Calculations on Pb_{Al} (site 1 of 3) in orthorhombic Ca2MgAu3Al4 in C222, No. 21 (1-in-12 replacement) with OFR2 (remark: doubtful: it includes the strain energy of another functional's geometry) yield a substitution energy of 1.19 eV.

With r²SCAN+SOC, we obtain for Be_{Cu} in L10 AuCu (1-in-16 replacement) (remark: doubtful: it includes the strain energy of another functional's geometry) a substitution energy of 0.07 eV.

With r²SCAN+SOC, we obtain for Lu substituting for Y (15-fold site) in Y5Si3 in P63/mcm (1 in 20) (remark: doubtful: it includes the strain energy of another functional's geometry) a substitution energy of 0.14 eV.

With DFT-HSE06, we obtain for Se substituting for N in Ga4NP2As in Pm (1 in 4) (remark: doubtful: it includes the strain energy of another functional's geometry) a substitution energy of -0.99 eV.

Calculations on Lu_{La} (next to 3 As, 2 Bi and 1 Sb) in monoclinic La4As2SbBi in P2/m, No. 10 (1-in-16 replacement) with DFT-r2SCAN yield a substitution energy of 0.79 eV.

With DFT-PBEsol, we obtain for a vanadium substitutional on Ti (next to 8 Mn) in tetragonal Ti4Mn3Fe in P4/mmm, No. 123 (1-in-16 replacement) a substitution energy of -0.22 eV.

Calculations on Li_{Zn} in cubic Au7Zn in Fm-3m, No. 225 (1-in-4 replacement) with PET-MAD-S 1.6 (machine-learned potential) yield a substitution energy of -1.06 eV.

Calculations on Sb_{Ge} in A15-type V3Ge (1-in-8 replacement) with r²SCAN+SOC yield a substitution energy of 0.52 eV.

With DFT-HSE06, we obtain for Sn substituting for In (site 1 of 3) in ScIn3GaN5 in R3m (1 in 9) (remark: doubtful: it includes the strain energy of another functional's geometry) a substitution energy of 0.70 eV.

With MACE-MPA-0+D3(BJ) (machine-learned potential), we obtain for Au_{Ti} in antiferrodistortive strontium titanate (1-in-8 replacement) a substitution energy of 10.95 eV.

With DFT-PBEsol, we obtain for As_{Sb} in rhombohedral In2Al2P3Sb in R3m, No. 160 (1-in-4 replacement) a substitution energy of -0.76 eV.

Calculations on Hg_{In} (site 2 of 2) in monoclinic TlIn4I5 in C2/m, No. 12 (1-in-12 replacement) with DFT-r2SCAN yield a substitution energy of 1.07 eV.

Calculations on Bi_{Ge} (site 1 of 3) in orthorhombic barium digermanide (1-in-32 replacement) with rev-vdW-DF2 (remark: doubtful: it includes the strain energy of another functional's geometry) yield a substitution energy of 0.47 eV.

With DFT-PBEsol, we obtain for Al_{Si} (site 1 of 3) in orthorhombic Sr2Pt3GaSi4 in C222, No. 21 (1-in-12 replacement) a substitution energy of -0.12 eV.

With MS0, we obtain for Cr_{Pt} in pyrochlore bismuth platinate (1-in-8 replacement) (remark: doubtful: it includes the strain energy of another functional's geometry) a substitution energy of -4.36 eV.

Calculations on Si_{As} (site 1 of 2) in tetragonal Ca8As5Se in I-4, No. 82 (1-in-10 replacement) with DFT-PBEsol yield a substitution energy of 2.29 eV.

Calculations on Hf_{Sr} (next to 2 Mg and 5 Zn) in orthorhombic Sr4MgZn3 in Pmm2, No. 25 (1-in-16 replacement) with DFT-PBEsol yield a substitution energy of 1.29 eV.

Calculations on Hf_{Ta} (site 2 of 4) in trigonal Ta4WTiC6 in P3m1, No. 156 (1-in-16 replacement) with PET-OMAD-S (machine-learned potential) yield a substitution energy of -0.81 eV.

Calculations on P substituting for Se (site 2 of 4) in Hf2ZrSnSe8 in P2/m (1 in 16) with r²SCAN+D3(BJ) (remark: doubtful: it includes the strain energy of another functional's geometry) yield a substitution energy of 2.24 eV.

Calculations on Co_{Cu} (5-fold site) in orthorhombic CaCu2As2 in Cmme, No. 67 (1-in-12 replacement) with r²SCAN+rVV10 yield a substitution energy of -0.11 eV.

Calculations on Zn_{Li} in cubic lithium chloride in F-43m, No. 216 (1-in-27 replacement) with DFT-HSE06 (remark: doubtful: it includes the strain energy of another functional's geometry) yield a substitution energy of 3.82 eV.

With r²SCAN+D3(BJ), we obtain for a vanadium substitutional on Nb in triclinic NbReS4 in P-1, No. 2 (1-in-6 replacement) (remark: doubtful: the cells may differ in a second way, such as a distortion that only some of them made, so their differences needn't come from the stated change) a substitution energy of 0.45 eV.

With r²SCAN+SOC, we obtain for B_{N} in tetragonal Ba2CoAgN in P4/mmm, No. 123 (1-in-6 replacement) (remark: doubtful: it includes the strain energy of another functional's geometry) a substitution energy of 2.76 eV.

With PET-OMat-S (machine-learned potential), we obtain for Lu_{Sc} in tetragonal ScCu6Si2 in P4/mmm, No. 123 (1-in-4 replacement) a substitution energy of -0.18 eV.